DFT results

Task: estimate the r2SCAN result for Ga4Ru2Y3 (C2/m).
Answer: C44 65.5 GPa, C55 38.4 GPa, C66 64.7 GPa, C15 0.1 GPa, C25 21.7 GPa and C35 -10.6 GPa